Computed values

r²SCAN gives an ultrathin sheet of iron oxychloride (FeOCl) (space group Pmmn, No. 59) (1-layer) (remark: not the ground state; doubtful: it includes the strain energy of another functional's geometry) a heat of formation of -1.33 eV per atom.

r²SCAN predicts that SnZrPbBaO$_6$ (space group Pmm2, No. 25) (remark: doubtful: it includes the strain energy of another functional's geometry) has a heat of formation of -2.64 eV per atom.

PET-OMAD-S (machine-learned potential) gives ordered Si$_{0.5}$Ge$_{0.4}$Sn$_{0.1}$ (space group Imm2, No. 44) a heat of formation of 0.05 eV per atom.

GGA-PBEsol predicts that Ga4AlBi5 (space group Imm2) has a heat of formation of 0.07 eV per atom.

r²SCAN predicts that MoTaN$_2$ (space group P$\bar{3}$m1, No. 164) has a heat of formation of -0.79 eV per atom.

GGA-PBEsol predicts that NiPdSi (space group P$\bar{6}$2m, No. 189) has a heat of formation of -0.70 eV per atom.

DFT-LDA predicts that AlGaInBP$_4$ (space group Cm, No. 8) (remark: doubtful: it includes the strain energy of another functional's geometry) has a heat of formation of -0.22 eV per atom.

SevenNet-l3i5 (machine-learned potential) predicts that Zn$_2$MgSe$_3$ (space group P3m1, No. 156) has a heat of formation of -0.88 eV per atom.

PET-MAD-S 1.6 (machine-learned potential) gives cubic BaF2 (space group Fm-3m) a heat of formation of -4.23 eV per atom. Measurements on it find a formation enthalpy of -286.9 kcal/mol (single crystal, 298 K).

PBE+D3(BJ) predicts that ScSb3Se2Te4 (space group Pm) has a heat of formation of -0.49 eV per atom.

MACE-MPA-0 (machine-learned potential) predicts that NiFe$_3$As$_2$ (space group Pmn2$_1$, No. 31) has a heat of formation of -0.10 eV per atom.

GGA-PBE gives RuNiGe2 (space group P21) a heat of formation of -0.27 eV per atom.

GGA-PBEsol predicts that In2Ga2SbP3 (space group Fmm2) has a heat of formation of -0.20 eV per atom.

SevenNet-l3i5+D3(BJ) (machine-learned potential) gives NbTaScLaO$_8$ (space group I$\bar{4}$, No. 82) a heat of formation of -3.11 eV per atom.

MACE-MPA-0+D3(BJ) (machine-learned potential) predicts that a sheet of SnSSe (space group P-3m1) (1 layer) has a heat of formation of -0.38 eV per atom.

GGA-PBEsol gives ordered Zn$_{0.75}$Cd$_{0.25}$S (space group P$\bar{4}$3m, No. 215) a heat of formation of -0.77 eV per atom.